DFT results

[r2SCAN meta-GGA] MgZrFe4 (F-43m): magnetic moment = 1.31 Bohr magnetons per atom
[HLE17] orthorhombic CrAlS3 (Cmc2_1), on the lattice of CrAlSe3: magnetic moment = 0.60 Bohr magnetons per atom